DFT results

compound, space group, measured, theory, remark, result
Mn7Os2Ir2Ga, I-4m2, -, SCAN, -, maximum magnetic moment on an individual atom 3.68 μB; μ_0M_s 0.20 T; absolute spin polarisation at the Fermi level 18 %; ferromagnetic stabilization energy relative to the lowest competing magnetic order -461 meV per magnetic atom
GaCrMoTe4, "P3, #143", -, r2SCAN+rVV10, the magnetic order is undecided, maximum magnetic moment on an individual atom 3.88 μB; μ_0M_s 0.25 T; absolute spin polarisation at the Fermi level 83 %; ferromagnetic stabilization energy relative to the lowest competing magnetic order 0.0 meV per magnetic atom
D03 Fe3Co, "Fm-3m, #225", Fe3Co (phase not stated): saturation magnetisation 2.504 T (298 K), r2SCAN, -, maximum magnetic moment on an individual atom 2.87 μB; μ_0M_s 2.48 T; absolute spin polarisation at the Fermi level 21 %; ferromagnetic stabilization energy relative to the lowest competing magnetic order 290 meV per magnetic atom
CuRu2OI6, "C2/m, #12", -, r2SCAN+rVV10, -, maximum magnetic moment on an individual atom 0.61 μB; μ_0M_s 0.00 T; ferromagnetic stabilization energy relative to the lowest competing magnetic order -7 meV per magnetic atom
Sr4Ti4O11, "Amm2, #38", -, r2SCAN, the magnetic order is undecided, maximum magnetic moment on an individual atom 0.24 μB; μ_0M_s 0.09 T; absolute spin polarisation at the Fermi level 62 %; ferromagnetic stabilization energy relative to the lowest competing magnetic order 0.0 meV per magnetic atom
CrZn, Fd-3m, -, r2SCAN, -, maximum magnetic moment on an individual atom 3.31 μB; μ_0M_s 0.00 T; absolute spin polarisation at the Fermi level 0.00 %; ferromagnetic stabilization energy relative to the lowest competing magnetic order -369 meV per magnetic atom
LiMn2H4, "Fd-3m, #227", -, r2SCAN, -, maximum magnetic moment on an individual atom 2.22 μB; μ_0M_s 1.14 T; absolute spin polarisation at the Fermi level 5 %; ferromagnetic stabilization energy relative to the lowest competing magnetic order 29 meV per magnetic atom
FeCo4Pt2Ga, "Amm2, #38", -, r2SCAN, -, maximum magnetic moment on an individual atom 3.16 μB; μ_0M_s 1.22 T; absolute spin polarisation at the Fermi level 70 %; ferromagnetic stabilization energy relative to the lowest competing magnetic order 22 meV per magnetic atom
Ti2Pd2In, "P4/mbm, #127", -, r2SCAN, the magnetic order is undecided, maximum magnetic moment on an individual atom 0.05 μB; μ_0M_s 0.02 T; absolute spin polarisation at the Fermi level 19 %; ferromagnetic stabilization energy relative to the lowest competing magnetic order 0.0 meV per magnetic atom
Sc4B, "P-3m1, #164", -, r2SCAN, the magnetic order is undecided, maximum magnetic moment on an individual atom 0.56 μB; μ_0M_s 0.23 T; absolute spin polarisation at the Fermi level 5 %; ferromagnetic stabilization energy relative to the lowest competing magnetic order 2 meV per magnetic atom
Cu3FeGaRh3O9, "P3m1, #156", -, r2SCAN+U, -, maximum magnetic moment on an individual atom 4.02 μB; ferromagnetic stabilization energy relative to the lowest competing magnetic order -14 meV per magnetic atom
ordered W0.5Mo1.5N3, "R3, #146", -, r2SCAN, the magnetic order is undecided, maximum magnetic moment on an individual atom 0.39 μB; μ_0M_s 0.00 T; absolute spin polarisation at the Fermi level 0.00 %; ferromagnetic stabilization energy relative to the lowest competing magnetic order -3 meV per magnetic atom
LaMnFeCrN4, "P3_1, #144", -, r2SCAN, -, maximum magnetic moment on an individual atom 3.38 μB; μ_0M_s 0.23 T; absolute spin polarisation at the Fermi level 100 %
MgCr(CO3)2, "P2/c, #13", -, r2SCAN+U+rVV10, -, maximum magnetic moment on an individual atom 3.17 μB; μ_0M_s 0.00 T; ferromagnetic stabilization energy relative to the lowest competing magnetic order -5 meV per magnetic atom
SrFeAlGe2, P3m1, -, r2SCAN, -, maximum magnetic moment on an individual atom 3.14 μB; μ_0M_s 0.00 T; ferromagnetic stabilization energy relative to the lowest competing magnetic order -172 meV per magnetic atom
Co3Ni3Cu, Pmma, -, r2SCAN, -, maximum magnetic moment on an individual atom 2.04 μB; μ_0M_s 1.21 T; absolute spin polarisation at the Fermi level 61 %; ferromagnetic stabilization energy relative to the lowest competing magnetic order 11 meV per magnetic atom
ZrTi2O5, "C2/m, #12", -, r2SCAN+U, -, maximum magnetic moment on an individual atom 0.64 μB; μ_0M_s 0.00 T
Mn2GeO4 (manganese(II) orthogermanate), "I-42d, #122", -, HSE06, -, maximum magnetic moment on an individual atom 4.09 μB; μ_0M_s 0.00 T; ferromagnetic stabilization energy relative to the lowest competing magnetic order -57 meV per magnetic atom
Fe2W3O12, "Pc, #7", -, r2SCAN+U, -, maximum magnetic moment on an individual atom 3.68 μB; μ_0M_s 0.00 T; ferromagnetic stabilization energy relative to the lowest competing magnetic order -173 meV per magnetic atom
SrMo2O4, "Pmmn, #59", -, r2SCAN, the magnetic order is undecided, maximum magnetic moment on an individual atom 0.13 μB; μ_0M_s 0.00 T; absolute spin polarisation at the Fermi level 0.00 %; ferromagnetic stabilization energy relative to the lowest competing magnetic order -0.7 meV per magnetic atom
Sr3Y2Si3, "Pc, #7", -, r2SCAN, the magnetic order is undecided, maximum magnetic moment on an individual atom 0.17 μB; μ_0M_s 0.02 T; absolute spin polarisation at the Fermi level 52 %; ferromagnetic stabilization energy relative to the lowest competing magnetic order 0.0 meV per magnetic atom
VNi3P3, "P2_1/m, #11", -, r2SCAN+rVV10, -, maximum magnetic moment on an individual atom 0.96 μB; μ_0M_s 0.03 T; absolute spin polarisation at the Fermi level 11 %
HoCdMnScO6, "Pm, #6", -, r2SCAN+U, 4f moments left out; the magnetic order is undecided, maximum magnetic moment on an individual atom 2.64 μB; μ_0M_s 0.00 T; ferromagnetic stabilization energy relative to the lowest competing magnetic order -0.4 meV per magnetic atom
BiScIrO6, "P-31c, #163", -, r2SCAN+rVV10, -, maximum magnetic moment on an individual atom 1.01 μB; μ_0M_s 0.00 T; ferromagnetic stabilization energy relative to the lowest competing magnetic order -80 meV per magnetic atom
CrGe3, P-3m1, -, r2SCAN, -, maximum magnetic moment on an individual atom 2.91 μB; μ_0M_s 0.00 T; absolute spin polarisation at the Fermi level 0.00 %
Y2CuO4, "Cmce, #64", -, r2SCAN+U, -, maximum magnetic moment on an individual atom 0.57 μB; μ_0M_s 0.00 T; ferromagnetic stabilization energy relative to the lowest competing magnetic order -157 meV per magnetic atom
VCr2Cu, P21/m, -, r2SCAN, -, maximum magnetic moment on an individual atom 2.49 μB; μ_0M_s 0.00 T; absolute spin polarisation at the Fermi level 0.00 %; ferromagnetic stabilization energy relative to the lowest competing magnetic order -194 meV per magnetic atom
TaMoCrC, "P4/nmm, #129", -, r2SCAN, -, maximum magnetic moment on an individual atom 2.91 μB; μ_0M_s 0.00 T; absolute spin polarisation at the Fermi level 0.00 %
AuRuO2, "Cmc2_1, #36", -, r2SCAN, -, maximum magnetic moment on an individual atom 0.86 μB; μ_0M_s 0.00 T; absolute spin polarisation at the Fermi level 0.00 %
V2MnH6, "I4/mmm, #139", -, r2SCAN, -, maximum magnetic moment on an individual atom 3.37 μB; μ_0M_s 0.00 T; absolute spin polarisation at the Fermi level 0.00 %; ferromagnetic stabilization energy relative to the lowest competing magnetic order -104 meV per magnetic atom
GeV2Se5, "Pm, #6", -, r2SCAN+rVV10, -, maximum magnetic moment on an individual atom 2.04 μB; absolute spin polarisation at the Fermi level 87 %
La2V2Ge3, "Ima2, #46", -, r2SCAN, -, maximum magnetic moment on an individual atom 1.63 μB; μ_0M_s 0.21 T; absolute spin polarisation at the Fermi level 68 %; ferromagnetic stabilization energy relative to the lowest competing magnetic order -77 meV per magnetic atom